DFT results

compound	space group	functional	remark	highest zone-center phonon frequency [cm-1]
SrMg2AlGe	I4mm	PET-MAD-S 1.6 (machine-learned potential)	without LO-TO splitting	325